We ran DD-r2SCAN on Si on Al's site next to interstitial H in alpha-Al2O3 [R-3c] (net spin 1 μB at charge -1 and 0 μB at charge -2, in a metastable form at charge -2) (remark: such barriers missed their lab check, and real ones can be far lower) and found that its classical electron-capture energy barrier from the crossing of the configuration-coordinate curves, initial charge -1 is 0.01 eV and its Marcus barrier for conduction-band electron capture by the -1 charge state is 0.01 eV.

When a N-for-O substitution in rhombohedral perovskite LaAlO3 (overall spin moment 1 μB when the defect charge is +2, 2 μB when it is +1, metastable arrangement when it is +1) is calculated with HSE06 (remark: one charge is never the lowest (negative U); a lower electronic state was found; such barriers missed their lab check, and real ones can be far lower), the classical hole trapping barrier from configuration-coordinate potential energy curves, defect charge +1 before capture is 2.41 eV.

When a complex of a C substitutional and an As substitutional in Ge (total spin moment of 0 μB in the +1 charge state and 1 μB in the 0 charge state) is calculated with HSE06 (remark: a lower electronic state was found; the pair isn't bound at some charges; from an extrapolated curve; such barriers missed their lab check, and real ones can be far lower), the classical electron-capture energy barrier from the crossing of the configuration-coordinate curves, initial charge +1 is 0.00 eV, the Marcus barrier for conduction-band electron capture by the +1 charge state is 0.01 eV and the non-radiative hole-capture barrier by Marcus theory, starting from charge state 0 is 0.01 eV.

We ran r²SCAN on a zirconium–oxygen divacancy in ordered Hf0.5Zr0.5O2 [Pc] (O site, CN = 1 Hf + 2 Zr, ⟨d⟩ = 2.11 Å, M = 0 μB (q = -2) and 1 μB (q = -3)) (remark: the host also self-traps holes; such barriers missed their lab check, and real ones can be far lower) and found that its classical hole trapping barrier from configuration-coordinate potential energy curves, defect charge -3 before capture is 2.39 eV.

When a Hg-for-Ti substitution in rutile TiO2 (overall spin moment 0 μB when the defect charge is 0, 1 μB when it is -1, metastable arrangement when it is -1) is calculated with HSE06 (remark: one charge is never the lowest (negative U); the carrier moves to other atoms on the way, and a lower barrier may exist; depends on the cell's size; such barriers missed their lab check, and real ones can be far lower), the classical electron-capture energy barrier from the crossing of the configuration-coordinate curves, initial charge 0 is 0.07 eV.

When N on O's site in hexagonal La2O3 [P-3m1] (net spin 0 μB at charge +7 and 1 μB at charge +6, in a metastable form at charge +6) is calculated with DD-r2SCAN (remark: it has rearranged away from the named sites; one charge is never the lowest (negative U); an unsure charge correction; from an extrapolated curve; such barriers missed their lab check, and real ones can be far lower), the classical electron-capture energy barrier from the crossing of the configuration-coordinate curves, initial charge +7 is 0.14 eV.

When a complex of a vacancy on the Ga sublattice and a Ca-for-Ga substitution in monoclinic Ga2O3 (on the 4-fold O-coordinated Ga site (mean Ga–O 1.84 Å) and the 6-fold O-coordinated Ga site (mean Ga–O 2.00 Å), magnetic moment 2 μB in the +2 charge state and 1 μB in the +1 state, metastable configuration for charges +2 and +1) is calculated with r²SCAN (remark: one charge is never the lowest (negative U); the same atoms are lower as another defect; may be a broken-symmetry spin state; one charge would lose its carrier to a band; the host also self-traps holes; such barriers missed their lab check, and real ones can be far lower), the classical hole trapping barrier from configuration-coordinate potential energy curves, defect charge +1 before capture is 0.35 eV.

When a complex of H at an interstitial site and H at an interstitial site in beta-Si3N4 [P63/m] (overall spin moment 1 μB when the defect charge is -1, 0 μB when it is -2, metastable arrangement when it is -1) is calculated with r²SCAN (remark: one charge is never the lowest (negative U); the pair isn't bound at some charges; from an extrapolated curve; such barriers missed their lab check, and real ones can be far lower), the classical hole trapping barrier from configuration-coordinate potential energy curves, defect charge -2 before capture is 0.88 eV.

We ran HISS on Pd on Al's site in wurtzite AlN [P63mc] (net spin 1 μB at charge -2 and 0 μB at charge -3) (remark: the carrier changes its orbital on the way; such barriers missed their lab check, and real ones can be far lower) and found that its classical electron-capture energy barrier from the crossing of the configuration-coordinate curves, initial charge -2 is 0.16 eV and its Marcus barrier for conduction-band electron capture by the -2 charge state is 0.09 eV.

We ran HSE06 on a W-for-Hf substitution in HfO2 [Pca21] (total spin moment of 1 μB in the -5 charge state and 0 μB in the -6 charge state) (remark: one charge is never the lowest (negative U); the same atoms are lower as another defect; an unsure charge correction; such barriers missed their lab check, and real ones can be far lower) and found that its classical electron-capture energy barrier from the crossing of the configuration-coordinate curves, initial charge -5 is 0.29 eV and its Marcus barrier for conduction-band electron capture by the -5 charge state is 0.15 eV.

When Si on C's site next to interstitial H in 4H-SiC [P63mc] (on the quasi-cubic site of C, net spin 1 μB at charge 0 and 0 μB at charge -1, in a metastable form at charge 0) is calculated with HSE06 (remark: one charge is never the lowest (negative U); such barriers missed their lab check, and real ones can be far lower), the classical electron-capture energy barrier from the crossing of the configuration-coordinate curves, initial charge 0 is 1.14 eV, the Marcus barrier for conduction-band electron capture by the 0 charge state is 1.33 eV, the classical hole trapping barrier from configuration-coordinate potential energy curves, defect charge -1 before capture is 1.68 eV and the non-radiative hole-capture barrier by Marcus theory, starting from charge state -1 is 1.01 eV.

When a Mo-for-Ti substitution in tetragonal SrTiO3 [I4/mcm] (total spin moment of 2 μB in the 0 charge state and 3 μB in the -1 charge state) is calculated with HISS (remark: the carrier changes its orbital on the way; depends on the cell's size; may include a distortion of the host itself; from an extrapolated curve; such barriers missed their lab check, and real ones can be far lower), the classical hole trapping barrier from configuration-coordinate potential energy curves, defect charge -1 before capture is 1.72 eV.

We ran HSE06 on a F-for-O substitution in cubic Y2O3 (total spin moment of 0 μB in the +1 charge state and 1 μB in the 0 charge state) (remark: from an extrapolated curve; such barriers missed their lab check, and real ones can be far lower) and found that its classical electron-capture energy barrier from the crossing of the configuration-coordinate curves, initial charge +1 is 0.10 eV and its Marcus barrier for conduction-band electron capture by the +1 charge state is 0.11 eV.